DFT results

hydroxylated anatase TiO₂(001) surface (4.7 terminal OH/nm²), surface Ti atom (bonded to 6 O; 1.4 Å below the adsorbate-free surface's top heavy atom) beside intact adsorbed HfCl4, surface coverage 0.78 nm⁻²; HSE06 ΔSCF on r2SCAN+rVV10 geometries (remark: its lab check passed, but had no case like this; the real surface's full reconstruction is left out; its calibration, in a metal, may not carry over; less sure for a transition metal in a compound); Ti 2p3/2 binding energy (referenced to the vacuum level of the adsorbate-free surface, calibrated to one measured line): 463.34 eV
bare (100) face of TiN, surface Ti atom (bonded to 5 N, and to Si of the adsorbate; 0.1 Å below the adsorbate-free surface's top heavy atom; one of 2 alike) beside the adsorbed product of the step SiCl3* → SiCl2* + Cl* (earlier: Si2Cl6 dissociates at its bond to SiCl3; SiCl3 = trichlorosilyl), surface coverage 0.86 nm⁻²; r2SCAN ΔSCF on r2SCAN+rVV10 geometries (remark: its lab check passed, but had no case like this; the program warned about the relaxation's electronic state; its calibration, in a metal, may not carry over; the product may have lower forms); binding energy of the Ti 2p3/2 photoemission line (zero at the Fermi level, calibrated using one measured line): 454.67 eV
bare C54-TiSi2(001), surface Ti atom (bonded to 8 Si, and to Cl and Mo of the adsorbate; level with the adsorbate-free surface's top heavy atom; one of 2 alike) beside intact adsorbed MoCl5, coverage 0.64 per nm²; RPBE ΔSCF on r2SCAN+rVV10 geometries (remark: its lab check passed, but had no case like this; the thin slab distorts; the surface is metastable, as it has a lower form; its calibration, in a metal, may not carry over; at best metastable, as a reacted form is lower); binding energy of the Ti 2p3/2 photoemission line (zero at the Fermi level, calibrated using one measured line): 454.02 eV